DFT results

## Si(nPr)(OMe)3 adsorbed on Si(100)-(2×1), with one H on each dimer atom, coverage 0.42 per nm², intact
r2SCAN+rVV10 results
remark: not checked against measurements
E_slab+ads − E_slab − E_ads,free: -0.47 eV

## *CH3CHC(O)CHCCHC + *O → *CH2CHC(O)CHCCHC + *OH on Ru(0001)
r2SCAN+rVV10//rev-vdW-DF2 results
remark: not checked against measurements
reaction energy E_rxn, non-interacting separate adsorbates: 0.17 eV

## reaction [RhCl(PF3)2]2(g) → 2 Rh(s) + 4 PF3(g) + Cl2(g)
RPBE//rev-vdW-DF2 results
remark: this method missed its lab check, putting depositions too far uphill
ZPE-uncorrected reaction energy (electronic energies only): 3.63 eV
Gibbs free energy change at 200 °C for gaseous reactants and products each at 1 bar: 0.31 eV
Gibbs free energy change at 300 °C for gaseous reactants and products each at 1 bar: -0.31 eV
Gibbs free energy change at 400 °C for gaseous reactants and products each at 1 bar: -0.91 eV

## Mo adatom (single) on Mo(110), top layer Mo_3Zr in composition
GGA-PBEsol results
remark: the same calculation in r2SCAN+rVV10 missed its lab check on metal adatoms; the added element's arrangement is assumed
adsorption energy referenced to the isolated gas-phase atom (negative if bound): -5.977 eV

## fluorine-terminated (0001) surface of α-quartz SiO2 (9.7 F atoms per nm²), etch step (*O)SiF3 + HF(g) → *OH + SiF4(g) (HF breaking the last Si-O back bond; once the site has reacted with 1 HF), 1.44 nm² cell
RPBE//r2SCAN+rVV10 results
remark: r2SCAN+rVV10 missed its lab check on barriers
reaction barrier measured from the adsorbed initial state: 1.32 eV
TS energy relative to isolated reactants: 1.31 eV
E(TS) − E(adsorbed products): 1.84 eV

## Si-terminated fluorite CoSi2(111) / CsCl-type IrAl(110) junction, listed from the bottom up, strained by up to 2.3%, each crystal's close-packed rows turned from the last one's by 9°
r²SCAN results
remark: an idealized interface
interlayer spacing (between the lower CoSi2 and the upper IrAl): 2.09 Å
min. interfacial d(Si-Al) (bottom CoSi2 to top IrAl): 2.41 angstrom
min. interfacial d(Si-Ir) (bottom CoSi2 to top IrAl): 2.31 angstrom
min. interfacial d(Co-Al) (bottom CoSi2 to top IrAl): 2.61 angstrom
min. interfacial d(Co-Ir) (bottom CoSi2 to top IrAl): 2.76 angstrom

## ZrO2 with the antipolar Pbca structure, clamped to the polar phase's (001) plane at -3% biaxial strain, in its own lowest orientation
LDA results
remark: not checked against measurements
calculated band gap: 3.78 eV

## 4H-SiC (P63mc) with Ga on 1.56% of the C sites (7.6×10²⁰ cm⁻³), periodic array of neutral dopants, site beside 4 Si (hexagonal), at the undoped r2SCAN lattice, site symmetry 3m, no spin-orbit coupling
LAK on r2SCAN geometries results
remark: not checked against measurements; another form is close in energy, and other methods may prefer it
band velocity relative to the undoped band's (corrected for the array's band folding, valence band, at the level that one hole per dopant would reach): 0.92
Bloch spectral weight retained by the unfolded valence band at the level corresponding to one hole per dopant: 79 %
share of the band on Ga (valence band, at the level that one hole per dopant would reach): 0.6 %
share of the band on the replaced atom before doping (valence band, at the level that one hole per dopant would reach): 1.2 %

## InGaZnO4 (amorphous, quench rate = 270 K/ps), O atom (bonded to 3 In and 1 Ga; 3.48 Å from the defect) at an O vacancy (charge +2; the missing O was bonded to 2 In and 1 Ga; nearest metals In at 2.6 Å, In at 2.6 Å, Zn at 2.8 Å, In at 2.9 Å and Ga at 3.1 Å)
LAK on r2SCAN geometries results
remark: such values missed their lab check; a learned potential made the glass
C_Q(¹⁷O): -1.16 MHz

## gaseous NiMe⁺, triplet, cation of: methylnickel
ωB97X-D3(BJ) results
Hirshfeld partial charge on nickel: 0.85 e
charge on the methyl ligand from Hirshfeld population analysis: 0.15 e
spin population (Hirshfeld) of the nickel atom: 1.73
Hirshfeld-partitioned spin population of the methyl fragment: 0.27

## gaseous ZnF(NH2), name: amidofluorozinc
binary-encounter-Bethe (BEB) theory on Hartree-Fock orbitals with an ωB97M-V threshold results
remark: not checked against measurements
total ionization cross section at an incident electron energy of 12 eV: 0.211 Å²
total ionization cross section at an incident electron energy of 15 eV: 0.560 Å²
total ionization cross section at an incident electron energy of 20 eV: 1.60 Å²
total ionization cross section at an incident electron energy of 30 eV: 3.38 Å²
total ionization cross section at an incident electron energy of 50 eV: 5.22 Å²
total ionization cross section at an incident electron energy of 70 eV: 5.91 Å²

## amorphous In-Zn-O with In:Zn = 1:2, O atom (bonded to 2 In and 2 Zn; 3.62 Å from the defect) at an O vacancy (charge 0; the missing O was bonded to 1 In and 3 Zn; nearest metals In at 1.3 Å, Zn at 1.7 Å, Zn at 2.4 Å, Zn at 2.6 Å and Zn at 3.5 Å)
r²SCAN results
remark: such values missed their lab check; a learned potential made the glass
C_Q(¹⁷O): -2.22 MHz
η (EFG): 0.16

## amorphous HfO2 with 6.7 OH/nm², tetrakis(dimethylamido)hafnium adsorbed on a full inhibitor layer of aniline (bound by aniline + OH* → C6H6N* + H2O; 4.2 per nm²), 1.19 nm² cell, gas at 10 Pa
transition-state theory on ωB97M-V//r2SCAN+rVV10 results
remark: not checked against measurements; one patch of a glass that a learned potential made; with estimated vibrations
lg θeq for molecular adsorption at 250 °C, with no reactions considered: -8.2

## gas-phase ion-pair formation e⁻ + BCl2(acac) → BCl(acac)⁺ + Cl⁻ + e⁻, acac: acetylacetonato
ωB97M-V//ωB97X-D3(BJ) results
remark: not checked against measurements
thermochemical reaction threshold ΔE(0 K): 5.90 eV

## amorphous Si3N4 with 4.3 NH2 and 4.3 NH per nm², reaction [C4H10N]H* + Hf(NMe2)4 → [C4H10N]Hf(NMe2)3* + HNMe2 (Hf(NMe2)4 = tetrakis(dimethylamido)hafnium) at a full inhibitor layer of butylamine (bound by BuNH2 → C4H11N*; 1.7 per nm²), 1.16 nm² cell, gas at 10 Pa
transition-state theory on HSE06-D3(BJ)//r2SCAN+rVV10 results
remark: not checked against measurements; an unconfirmed saddle; its edge-sharing tetrahedra may be unusually reactive; one patch of a glass that a learned potential made; other bonds change too; the slab has a lower form; with estimated vibrations
decadic logarithm of the rate coefficient in s⁻¹ for reaction out of the adsorbed state at 250 °C: 4.9

## Σ75 (7-51)[11-2] symmetric tilt grain boundary in bcc W
r²SCAN results
remark: not checked against measurements
work of separation (W_sep): 4.95 J m⁻²

## monoclinic (P21/c) HfO2 with Mo on 6.25% of the cation sites and compensating vacancies on 3.12% of the cation sites, stress-free, one quasi-random Hf29Mo2O64 cell
r2SCAN+rVV10 results
remark: not checked against measurements
tr(ε∞)/3: 4.79

## free pair of neutral gallium and iodine atoms, lowest electronic state found, the interaction energy over the bare nuclei's repulsion
scalar-relativistic r2SCAN results
remark: not checked against measurements
screening function φ(1.3 Å): 0.00268
screening function φ(1.4 Å): 0.00189
screening function φ(1.5 Å): 0.00130
screening function φ(1.6 Å): 0.000853
screening function φ(1.8 Å): 0.000258
screening function φ(2 Å): -8.15e-05

## the gas-phase silylation MoBr4 + SiH4 → Mo(SiH3)Br3 + HBr
r2SCAN-D4//ωB97X-D3(BJ) results
remark: not checked against measurements
TS enthalpy relative to isolated reactants (triplet surface, T = 298 K): 113.5 kJ/mol

## clean GaP(001)-(2×4) in the mixed-dimer model, reaction AsH3(g) → AsH2* + H* (dissociative adsorption; AsH2 goes to the Ga atom and H to the P atom) at the two atoms of one dimer (bare Ga and bare P), 2.36 nm² cell
transition-state theory on RPBE//r2SCAN+rVV10 results
remark: r2SCAN+rVV10 missed its lab check on barriers
base-10 logarithm of the per-site rate (s⁻¹, per free site) of barrier crossing from the gas at 1 Torr and 400 °C: -2.4
base-10 logarithm of the per-site rate (s⁻¹, per free site) of barrier crossing from the gas at 1 Torr and 550 °C: -1.4
base-10 logarithm of the per-site rate (s⁻¹, per free site) of barrier crossing from the gas at 1 Torr and 700 °C: -0.6

## Si dangling bond backed by two C and one N near the nitrided SiO$_{2}$/4H-SiC(11$\bar{2}$0) interface, 0.6 Å into the 4H-SiC from interface 2, total charge 0, reaction: Si• + H2 → Si-H + H
r²SCAN results
remark: one path at one site in one model; the same calculation in HSE06 missed its lab check
energy of the initial state with respect to the neutral dangling bond plus free H2: 0.38 eV
reaction energy ΔEr with non-interacting reactants and non-interacting products: 0.73 eV

## magnesium aluminate spinel in #227, Re-on-Mg substitution (ReMg)
r²SCAN results
remark: this charge state isn't settled
nearest-neighbour distance dNN of Re (neighbour: O), charge +5: 1.74 angstrom
off-centre displacement of the Re atom at charge +5: 0.39 angstrom
nearest-neighbour distance dNN of Re (neighbour: O), charge +4: 1.75 angstrom
off-centre displacement of the Re atom at charge +4: 0.38 angstrom
nearest-neighbour distance dNN of Re (neighbour: O), charge +2: 1.92 angstrom
off-centre displacement of the Re atom at charge +2: 0.02 angstrom

## gas-phase ion-pair formation e⁻ + Ti(NMe2)(OH)2 → Ti(NMe2)(OH)⁺ + OH⁻ + e⁻
r2SCAN-D4//ωB97X-D3(BJ) results
remark: not checked against measurements
thermochemical reaction threshold ΔE(0 K): 9.79 eV

## the gas-phase dissociative ionization e⁻ + RuF(CO)4 → Ru(CO)4⁺ + F + 2 e⁻
r2SCAN-D4//ωB97X-D3(BJ) results
remark: not checked against measurements
thermochemical reaction threshold ΔE(0 K): 11.31 eV

## electron-impact fragmentation of free [LiBr]2 into the LiBr⁺ cation and the LiBr⁻ anion
ωB97M-V//ωB97X-D3(BJ) results
remark: not checked against measurements
thermochemical reaction threshold ΔE(0 K): 10.47 eV

## BN adsorbed on Ir(111)
RPBE//rev-vdW-DF2 results
remark: the same calculation in rev-vdW-DF2 missed its lab check
formation energy (gas-phase references: BH3, NH3, H2): 0.10 eV

## the aqueous conversion of [Ti(C5H8NO2)(OH)3(H2O)] (distorted octahedral, singlet, ligand bound by 1 amine N and 1 carboxyl O) to [Ti(C5H8NO2)(OH)3] (trigonal bipyramidal, singlet, ligand bound by 1 amine N and 1 carboxyl O), balanced by liquid water; ligand, in any protonation state: L-prolinate
r2SCAN-D4/SMD//B3LYP-D4 with no outer waters results
remark: not checked against measurements
standard Gibbs energy difference (products − reactants) at 25 °C: 11.0 kJ/mol

## extra La atom in organosilicate glass (SiCOH) with one methyl group to each Si, charge +2, Fermi level at mid-gap, mean over cells' lowest sites
r²SCAN results
remark: not checked against measurements; the glass is a bond-switching model
solution energy relative to bulk La: 1.04 eV
solution energy with a gas-phase La atom as reference: -2.89 eV

## an extra La atom in amorphous silicon oxycarbide with 9% C and no H, mean over cells' lowest sites
r2SCAN+rVV10 on r2SCAN geometries results
remark: not checked against measurements; the glass is a bond-switching model
(+/0) defect level above the top of the valence band: 4.00 eV

## Sr3Ti2O7 in the Ruddlesden-Popper structure with 4 substitutional Ba on the Sr sublattice per 2-formula-unit cell, lowest arrangement found, stress-free, space group Fmm2, the ideal Ruddlesden-Popper cell's axes a ≤ b
PBEsol on r2SCAN+rVV10 geometries results
remark: not checked against measurements
a-axis Born effective charge averaged over the Ti atoms: 6.70 e
bb component of the Born effective charge tensor averaged over Ti sites: 6.70 e
avg. Ti Born effective charge (BEC, cc component): 5.73 e
a-axis Born effective charge averaged over the O atoms: -3.06 e
bb component of the Born effective charge tensor averaged over O sites: -3.06 e
avg. O Born effective charge (BEC, cc component): -2.82 e

## 4H-silicon carbide, B-on-Si substitution (BSi), on the hexagonal site of Si, net spin 1 μB at charge 0 and 0 μB at charge -1
DD-r2SCAN + one-dimensional multiphonon theory with HSE06 coupling results
remark: from an extrapolated curve; near or past the s-wave limit, so it only shows fast capture; such values missed their lab check badly, and real capture can be far faster
hole-capture cross section of the -1 charge state at 300 K, direct multiphonon process: 2.4e-12 cm²

## Co at the Σ27 (115)[1-10] symmetric tilt grain boundary in fcc Cu, 1.0 solute atoms per nm²
r²SCAN results
remark: this method missed its lab check; may depend on the cell's size; the solute's site lies off the boundary plane
strongest-binding-site segregation energy, relative to the most stable site in bulk Cu (negative if bound): -0.02 eV